Calculated properties

At the the free ion's multiplets level, Rb₃SmSb₂ in Ibam shows a free-ion μ$_{eff}$ of the f ion at room temperature of 1.6 Bohr magnetons.